{"formula": "gas-phase ion-pair formation e⁻ + YMeCl2 → YCl2⁺ + CH3⁻ + e⁻", "xc": "ωB97M-V//ωB97X-D3(BJ)", "remark": "not checked against measurements", "thermochemical reaction threshold ΔE(0 K) [eV]": 9.48}
{"formula": "Ta,N-codoped polar orthorhombic HfO2 (Pca2₁) with Ta on 6.25% of cation sites and N on 3.12% of anion sites", "case": "fully relaxed, single Hf30Ta2O62N2 SQS", "xc": "HSE06", "remark": "not checked against measurements", "calculated E_gap (counting any defect levels) [eV]": 5.1}
{"formula": "isolated slab with 6 metal-atom layers built from bulk P21/c ZrO2 in the (-111) orientation", "case": "bare, doped with 1 Al for Zr and 1 interstitial H per 44 Å² cell, dopants in the second cation layer", "xc": "PBEsol on r2SCAN+rVV10 geometries", "remark": "not checked against measurements", "ΔE_sol(Al) (corundum + H2O in, monoclinic ZrO2 out) [eV per Al]": 0.845, "change in vacuum-level discontinuity on dopant incorporation (surface near the dopants minus remote surface) [eV]": 0.15}
{"formula": "gas-phase reaction SbH2(SH) → SbH2 + SH", "xc": "CCSD(T)//PBE0-D3(BJ)", "remark": "not checked against measurements", "bond dissociation enthalpy at 298 K [kJ mol⁻¹]": 243.4}
{"formula": "HCl/Ge(100) at a coverage of 3.1 HCl per nm², starting from the clean p(2×2) buckled-dimer surface", "case": "removal of one surface atom as GeCl2(g), 1.28 nm² surface cell", "xc": "HSE06//r2SCAN+rVV10", "remark": "not checked against measurements; an upper bound", "removal energy at the easiest site found, with any ligands taken from the surface [eV]": 4.07}
{"formula": "SiH3Cl_ads on tungsten (110)", "xc": "detailed balance with unit sticking on rev-vdW-DF2", "remark": "this method missed its lab check on binding energies; some starts fell apart, so it may be short-lived", "log10(k_d/s⁻¹) for desorption at 200 °C": -12.5, "log10(k_d/s⁻¹) for desorption at 300 °C": -7.4, "log10(k_d/s⁻¹) for desorption at 400 °C": -3.9}
{"formula": "ZrF4 bulk", "sg": "C2/c", "case": "etch reaction ZrF4(s) + H(Me2amd)(g) → ZrF3(Me2amd)(g) + HF(g) (Me2amd = N,N'-dimethylacetamidinate)", "xc": "HSE06-D3(BJ)//r2SCAN+rVV10", "remark": "only r2SCAN+rVV10 has a lab check's verdict", "overall reaction energy, normalized per atom removed [eV]": 2.52}
{"formula": "TiSi2(001) (Strukturbericht C54, clean surface)", "case": "C atom (bonded to 2 H, C and S) of intact adsorbed EtSH, surface concentration Γ = 0.64 nm⁻²", "xc": "RPBE ΔSCF on r2SCAN+rVV10 geometries", "remark": "not checked against measurements; the thin slab distorts; the surface is metastable, as it has a lower form", "core-level C 1s binding-energy shift (relative to C bonded to 2 H, C and S in gaseous EtSH, after adding the adsorbate-free surface's work function) [eV]": -2.11}
{"formula": "HfZrO4", "sg": "Pc", "case": "C on O's site next to a vacancy of O, polar orthorhombic phase, Hf and Zr in alternate (001) planes, charge -1, spin 1/2, on the O site with 1 Hf and 2 Zr at a mean 2.11 Å and the O site with 2 Hf and 2 Zr at a mean 2.19 Å, about C1 symmetry, nucleus: O with 2 Hf at 2.03 to 2.12 Å and 1 Zr at 2.17 Å, 3.19 Å from the atom with the most spin", "xc": "r2SCAN on HSE06 geometries", "remark": "this charge is never the stable one; in a test radical the isotropic part was over 25% off the all-electron value", "isotropic hyperfine interaction with the oxygen-17 nucleus [MHz]": -15.7, "axial component of the ¹⁷O hyperfine tensor, (A∥ − A_iso)/2 [MHz]": -3.69}
{"formula": "amorphous form of InGaZnO4", "case": "Ga atom (with a share of the trapped electrons; neighbours O at 1.89, 1.92, 1.95 and 1.96 Å; nearest metal In at 2.62 Å; 1.95 Å from the defect) at an O vacancy (charge 0; the missing O was bonded to 2 In and 2 Ga; nearest metals In at 1.6 Å, Ga at 2.0 Å, Ga at 2.4 Å, In at 2.6 Å and Zn at 2.9 Å)", "xc": "r²SCAN", "remark": "a learned potential made the glass", "change in atomic-sphere s occupancy Δn_s (same atom, with the defect minus without)": 0.05}
{"formula": "Si-doped tetragonal ZrO2 (P42/nmc) with 6.25% of the cation sites substituted", "case": "lattice-matched to the polar phase's (111) plane under -2% biaxial strain, own minimum-energy orientation, cation disorder from a single Zr30Si2O64 SQS", "xc": "r2SCAN+rVV10", "cell volume normalised by the number of cation sites [Å^3]": 33.39, "half the trace of the in-plane stress tensor (tensile positive) [GPa]": -1.3}
{"formula": "cyclo[CH(CH2CH3)CH2CH2CH2CH2](ads) on NiSi2(111), Si-terminated", "xc": "r2SCAN+rVV10//rev-vdW-DF2", "remark": "the same calculation in rev-vdW-DF2 missed its lab check on binding energies", "harmonic Gibbs free energy of adsorption at 10 Pa and 200 °C [eV]": 0.71, "harmonic Gibbs free energy of adsorption at 10 Pa and 300 °C [eV]": 0.96, "harmonic Gibbs free energy of adsorption at 10 Pa and 400 °C [eV]": 1.21}
{"formula": "the reaction Si3H8* + I* → SiH3SiH2SiH2* + HI* on Si-terminated NbSi2(10-12)", "xc": "rev-vdW-DF2", "remark": "this method missed its lab check; no saddle was found on the path", "ΔE_max of the proposed path vs. separately adsorbed reactants [eV]": 1.49}
{"formula": "gaseous Mn(CO)2", "case": "name: dicarbonylmanganese", "xc": "ωB97X-D3(BJ)", "ZPE [eV]": 0.424, "lowest harmonic vibrational frequency [cm-1]": 78, "max. harmonic vib. freq. [cm-1]": 2143}
{"formula": "the gas-phase dissociative ionization e⁻ + Rh(OH)2 → Rh(OH) + OH⁺ + 2 e⁻", "xc": "ωB97M-V//ωB97X-D3(BJ)", "remark": "not checked against measurements", "thermochemical reaction threshold ΔE(0 K) [eV]": 16.20}
{"formula": "rhombohedral AlF3", "case": "Cu dopant on an Al site", "xc": "r²SCAN", "nearest-neighbor Cu-F distance (charge state -1) [Å]": 1.90, "off-centre displacement of the Cu atom at charge -1 [Å]": 0.00, "nearest-neighbor Cu-F distance (charge state -2) [Å]": 2.10, "off-centre displacement of the Cu atom at charge -2 [Å]": 0.01}
{"formula": "(CH3)2NNH2 adsorbed on Mo(110) with a precoverage of 1.8 CH2CHCHCH2 nm⁻²", "case": "surface cell area 1.12 nm²", "xc": "rev-vdW-DF2", "remark": "this method missed its lab check on clean surfaces", "adsorption energy E_ads (negative = bound) [eV]": -1.37, "change in E_ads with respect to the pristine surface (positive = less strongly bound) [eV]": 0.41}
{"formula": "dissociation of V(O)H2 into VH2 and O in the gas phase", "xc": "B2GP-PLYP-D3(BJ)//ωB97X-D3(BJ)", "remark": "not checked against measurements", "bond strength (BDE, 0 K) [eV]": 6.62}
{"formula": "W_1 on monolayer WSe2", "xc": "transition-state theory on r2SCAN+rVV10", "remark": "this method missed its lab check on barriers; the adatom is metastable, as it's lower once it enters or rearranges the surface", "rate constant k_hop(25 °C) per path, easiest direction [s⁻¹]": 4.8e+08, "rate constant k_hop(100 °C) per path, easiest direction [s⁻¹]": 3e+09, "rate constant k_hop(250 °C) per path, easiest direction [s⁻¹]": 2.5e+10, "rate constant k_hop(400 °C) per path, easiest direction [s⁻¹]": 7.9e+10}
{"formula": "CaAuIn", "sg": "Pnma", "case": "after r2SCAN structural relaxation, unit cell with b < a < c", "xc": "HSE06 + Boltzmann transport with a constant mean free path", "remark": "not checked against measurements", "three-axis average of the transverse orbital MR at a field-mean free path product of 100 T nm [%]": 2.5, "three-axis average of the transverse orbital MR at a field-mean free path product of 1000 T nm [%]": 51, "longitudinal orbital magnetoresistance Δρ/ρ at Bℓ = 100 T nm, averaged over three axes [%]": 1.1, "longitudinal orbital magnetoresistance Δρ/ρ at Bℓ = 1000 T nm, averaged over three axes [%]": 18}
{"formula": "amorphous Ga-Zn oxide (Ga:Zn = 1:1)", "case": "Zn atom (bonded to 4 O; 3.44 Å from the defect) at an O vacancy holding two H (charge 0; as two H on metals; the missing O was bonded to 2 Ga and 2 Zn; nearest metals Ga at 1.9 Å, Zn at 2.3 Å, Zn at 2.7 Å, Zn at 3.0 Å and Ga at 3.0 Å)", "xc": "r²SCAN", "remark": "such values missed their lab check; a learned potential made the glass", "C_Q(⁶⁷Zn) [MHz]": -17.0, "EFG asymmetry parameter η": 0.71}
{"formula": "Y2Mo3Si4", "sg": "P21/c", "case": "structure optimized with r2SCAN, axes chosen so that b > a > c", "xc": "LAK + Boltzmann transport with a constant relaxation time", "remark": "the same calculation in r2SCAN missed its lab check on Hall coefficients for a constant mean free path", "low-field ordinary Hall constant at 295 K, averaged over field directions (positive if hole-like) [×10⁻¹⁰ m³/C]": -13.9}
{"formula": "bare TiN(100) surface", "case": "bis(ethylbenzene)molybdenum adsorbed on a full inhibitor layer of trimethoxy(propyl)silane (bound by Si(nPr)(OMe)3 → SiC5H13O2* + CH3O*; 1.7 per nm²), 1.78 nm² supercell", "xc": "transition-state theory on optB88-vdW//r2SCAN+rVV10", "remark": "not checked against measurements; with estimated vibrations", "log10(k_des/s⁻¹) for molecular desorption at 150 °C": 9.7, "log10(k_des/s⁻¹) for molecular desorption at 250 °C": 11.4, "log10(k_des/s⁻¹) for molecular desorption at 350 °C": 12.5}
{"formula": "clean (0001) face of Al2O3 in the alpha phase", "case": "surface Al atom (bonded to 3 O, and to C of the adsorbate; 0.4 Å above the adsorbate-free surface's top heavy atom) beside intact adsorbed pyrrole, surface concentration Γ = 0.73 nm⁻²", "xc": "r2SCAN+rVV10", "Al-O bond length (min) [Å]": 1.72, "longest Al–O bond length [Å]": 1.73, "Al–C(ads) bond length [Å]": 2.23}
{"formula": "Si–N bond cleavage by aqueous OH⁻ in the silicon nitride cluster model Si(NH2)2F-NHSiH3", "case": "microsolvated by 2 extra waters, 1 mol/L etchant, associative route", "xc": "B3LYP-D4/C-PCM", "remark": "this method missed its lab check; ωB97M-V's Si-N barriers are far below those from measured etch rates", "free energy rise between the two structures that determine the ωB97M-V barrier (25 °C) [kJ mol⁻¹]": 53.7}
{"formula": "AP-stacked bilayer PtS2 along the sliding path from AbC AcB to AbC BaC", "case": "biaxial strain of +4%, stacking sequence read from the bottom up, capital letters denote anions", "xc": "HSE06-D3(BJ) on r2SCAN+rVV10 geometries", "remark": "not checked against measurements", "change in the potential step ΔV = V(vacuum above) − V(vacuum below) [mV]": -194.9, "switchable out-of-plane polarization P_2D (half the absolute change in dipole per area) [pC/m]": 0.863}
{"formula": "Ti4P3", "sg": "I-43d", "xc": "optB88-vdW//rev-vdW-DF2", "remark": "not checked against measurements", "formation free energy at 200 °C with harmonic phonons, referenced to solid Ti and black phosphorus [eV atom⁻¹]": -1.156, "formation free energy at 300 °C with harmonic phonons, referenced to solid Ti and black phosphorus [eV atom⁻¹]": -1.151, "formation free energy at 400 °C with harmonic phonons, referenced to solid Ti and black phosphorus [eV atom⁻¹]": -1.146}
{"formula": "low quartz (SiO2)", "case": "Zr dopant on a Si site adjacent to an As dopant on a Si site, charge +1, atom: Zr with 4 O at 1.92 to 2.02 Å, part of the defect", "xc": "r2SCAN ΔSCF", "remark": "such values missed their lab check, which had only other elements", "ΔE_B(Zr 3d) relative to Zr_Si (q = 0) [eV]": 1.14, "initial-state term of ΔE_B(Zr 3d) (reference: Zr on the Si site, defect charge 0) [eV]": 1.20, "final-state relaxation contribution to the Zr 3d BE shift (reference: Zr on the Si sublattice at charge 0) [eV]": -0.06}
{"formula": "amorphous In-Ga-Zn-O (In:Ga:Zn = 1:3:6)", "case": "In atom (neighbours O at 2.00, 2.09, 2.19, 2.22 and 2.25 Å; nearest metal Zn at 3.02 Å; 3.99 Å from the defect) at interstitial H (charge 0; as H on metal; nearest metals Zn at 1.8 Å, Zn at 1.8 Å, Zn at 2.1 Å, Zn at 2.4 Å and Ga at 3.0 Å)", "xc": "HSE06 on r2SCAN geometries", "remark": "a learned potential made the glass; the structure isn't a minimum in HSE06; this method's Ga and In couplings were 30 to 70% too small in two measured radicals; the isotropic part lacks core polarization; this form is never the stable one in HSE06", "¹¹⁵In Fermi contact hyperfine coupling [MHz]": -41.5, "¹¹⁵In hyperfine coupling tensor principal component (smallest in magnitude) [MHz]": -40.0, "¹¹⁵In hyperfine coupling tensor principal component (intermediate in magnitude) [MHz]": -42.0, "principal ¹¹⁵In hyperfine coupling constant of greatest magnitude [MHz]": -42.3}
{"formula": "bare Cu(111) versus amorphous SiO2 with 4.1 OH per nm²", "case": "initial uptake of (cyclopentadienyl)tris(dimethylamido)hafnium after the inhibitor methanethiol (100 Pa; a layer with a one-molecule gap in each cell wherever it stays), precursor at 10 Pa", "xc": "transition-state theory on r2SCAN+rVV10 (no better than guessing on published processes)", "remark": "this method missed its lab check on sticking probabilities; first steps on ideal surfaces, not a film's selectivity; one patch of a glass that a learned potential made; the slab has a lower form; this approach missed its lab check on selectivity", "log10 of the relative uptake rate on Cu(111) versus SiO2 at 150 °C": -6.1}
{"formula": "cleavage of the Ga–As bond by HF in water for the Ga(OH)2(H2O)-AsH2 cluster model of GaAs", "case": "pathway with the entering group first bound to the metal, at 1 M etchant with 3 more explicit waters", "xc": "r2SCAN-D4/SMD//B3LYP-D4", "remark": "this method missed its lab check; includes the metal's uptake of water; the metal may hold too few waters", "ΔG of the product complex vs. separated reactants (25 °C) [kJ mol⁻¹]": -17.1}
{"formula": "3-atom gold nucleus on the clean monoclinic HfO2(-111) surface", "case": "lowest in energy among the flat-lying isomers", "xc": "r2SCAN+rVV10", "minimum Au–Au distance within the cluster [Å]": 2.51, "d_min(O_surf) [Å]": 2.12, "q_B(cluster) [e]": -0.20, "net spin magnetisation of the cluster by Hirshfeld partitioning [μB]": 0.7, "energy to detach the cluster from the support with its shape held frozen (positive if bound) [eV]": 3.20}